DFT results

Compound & System & Method & Remark & Adsorbate-induced vacuum level shift relative to the adsorbate-free surface [eV] \\
\hline
bare monoclinic HfO2(001) & intact adsorbed BCl3, coverage 0.95 per nm² & r2SCAN on r2SCAN+rVV10 geometries & the surface is metastable, as it has a lower form; at best metastable, as a reacted form is lower; a bond of the surface opens & 0.37 \\
amorphous SiO2 with 4.1 OH per nm² & adsorbed product of the step O-H* + O-VOCl2* → (O)2VOCl* + HCl (earlier: VOCl3 binds at O-H and loses Cl as HCl), coverage 0.69 per nm² & r2SCAN on r2SCAN+rVV10 geometries & one small patch, and a learned potential made the glass; the surface is metastable, as it has a lower form; the product may have lower forms & 0.23 \\
surface-hydroxylated anatase TiO$_{2}$(001) (4.7 OH_t/nm²) & adsorbed product of the step (O)2TiCl2* + H2O → (O)2TiCl(OH)* + HCl (earlier: TiCl4 binds at O-H and loses Cl as HCl, then the grafted group loses Cl as HCl to another O-H), surface coverage 0.78 nm⁻² & r2SCAN on r2SCAN+rVV10 geometries & the real surface's full reconstruction is left out; the product may have lower forms & 0.27 \\